Calculations on a Si atom (bonded to 1 F at 1.59 Å and 3 C at 1.86 to 1.87 Å; bonded to the added F; 0.8 Å into the 4H-SiC from the interface at the Si face (0001) of 4H-SiC) at a Si dangling bond (backed by three C) with added F (charge 0; 0.1 Å into the 4H-SiC from the interface at the Si face (0001) of 4H-SiC) in a stack of SiO$_{2}$ on the {0001} faces of 4H-SiC (structural model 2) with HSE06 ΔSCF (remark: atoms' shifts narrowly missed their lab check; one small model of the interface; the frozen core made Si's shifts 12% too large in test molecules) yield a Si 2p binding energy shift with respect to the average in the interior of defect-free 4H-SiC of 0.72 eV.
Calculations on a Si atom (bonded to 1 H at 1.46 Å and 3 O at 1.60 to 1.63 Å; 4.8 Å into the amorphous SiO2 from the interface) in a stack of SiO$_{2}$ on (111) silicon with PBEsol ΔSCF on HSE06 geometries (remark: atoms' shifts narrowly missed their lab check; one small model of the interface; the frozen core made Si's shifts 12% too large in test molecules; includes this model's interface dipole) yield a silicon 2p binding energy minus its average over the interior of the Si layer of 2.94 eV, a ΔE$_{B}$(Si 2p, initial state) relative to the Si interior mean of 0.70 eV and a final-state contribution to the Si 2p core-level shift relative to the mean line inside the silicon of 2.24 eV.